Tb2TiO5 (space group Pnma) | r²SCAN (remark: 4f levels left out) | gap slope with pressure: 10.7 meV/GPa | calculated gap slope with log volume: -1.59 eV | calculated least direct gap slope with log volume: -1.47 eV | hydrostatic bulk modulus: 149 GPa
C13H12BrN3O4 (space group Cc) | r2SCAN + SOC | valence spin splitting: 19 meV | conduction spin splitting: 0.00 meV
monoclinic RbLiCaBr$_{4}$ (space group No. 11) | r2SCAN+rVV10 | mean electron mass: 0.41 electron masses
monoclinic Ni$_{2}$Al$_{9}$ (space group No. 14) | r²SCAN | interband ε2 (0.5 eV): 112 | interband ε2 (0.75 eV): 78 | interband ε2 (1 eV): 66 | interband ε2 (1.25 eV): 55 | interband ε2 (1.5 eV): 47 | interband ε2 (2 eV): 40
trigonal RbHgScCl$_{6}$ (space group No. 163) | r2SCAN+rVV10 | quadrupole coupling size (Sc): 2.26 MHz | highest NQR line (Sc): 0.484 MHz | field gradient Vzz (Cl): -6.79 ×10²¹ V/m² | field gradient's asymmetry (Cl): 0.70 | quadrupole coupling size (Cl): 13.4 MHz | highest NQR line (Cl): 7.24 MHz
trigonal Sc$_{2}$ZrN$_{3}$ (space group No. 164) | r²SCAN (remark: metallic, and in good metals electrons carry most of the heat) | electronic thermal conductivity by Wiedemann Franz at 300 K: 40 W/(m K) | bulk over shear modulus: 1.32 | longitudinal sound speed: 9.30 km/s | transverse sound speed: 5.71 km/s | mean sound speed: 6.30 km/s | Debye temperature: 829 K | minimum lattice thermal conductivity: 2.3 W/(m K)
orthorhombic La$_{3}$Ti$_{4}$O$_{12}$ (space group No. 38) | r2SCAN+U | net moment: 0.05 μB per atom
tetragonal MgHf$_{2}$Co$_{3}$ (space group No. 123) | r²SCAN | largest spin moment within a sphere: 1.42 μB